| Crystal | Space group | Functional | Energy spacing of the two uppermost valence bands [eV] |
|---|---|---|---|
| Na₃Pm₂TmSe₆ | C2/m | r2SCAN+rVV10 | 0.00 |
| C₁₄H₁₆N₂O₂S | P1̄ | r2SCAN+rVV10 | 0.07 |
| Cs₂Pb₃Br₈ | C2/m | r2SCAN+rVV10 | 0.00 |
| CsRb2AsS4 | I-42m | r2SCAN+rVV10 | 0.00 |
| Ca₅Bi₃H | P6₃/mcm | r2SCAN+rVV10 | 1.75 |
| SrCaCdAsP | Cmc21 | r2SCAN+rVV10 | 0.00 |
| C20H18OS | P21 | r2SCAN+rVV10 | 0.00 |
| LaAcIn₂Se₄ | P2/m | r2SCAN+rVV10 | 0.41 |
| Cs₂KAs | P6₃/mmc | r2SCAN+rVV10 | 0.06 |
| RaSr2OsO6(O2) | P2/m | r2SCAN | 0.05 |
| Rb₂KPaO₄ | P2/m | r2SCAN | 0.61 |
| K₂SrThS₄ | P2/m | r2SCAN+rVV10 | 0.02 |
| Cs₂CdCl₃F | Immm | r2SCAN+rVV10 | 0.09 |
| BaY₆Si₃B₆O₂₄F₂ | P3m1 | r2SCAN | 0.00 |
| Ca₃Y₂UAs₆ | C2/m | r2SCAN+rVV10 | 0.00 |
| ZnGaAlTe₂Se₂ | C2 | r2SCAN+rVV10 | 0.25 |
| K₂NaInI₄ | P2/m | r2SCAN+rVV10 | 1.29 |
| AgScSnS4 | Imma | r2SCAN | 0.00 |
| Ag₂ZrF₆ | C2/c | r2SCAN | 0.00 |
| BiSnSbO₆ | P3̄1c | r2SCAN | 1.04 |
| MgHgSi₂As₄ | I4̄ | r2SCAN | 0.09 |
| C₄H₁₀I₃NZr | P1̄ | r2SCAN+rVV10 | 0.24 |
| C₆H₁₄O₆ | P2₁ | r2SCAN+rVV10 | 0.00 |
| Fr₄HgBi₂ | R3̄m | r2SCAN+rVV10 | 0.34 |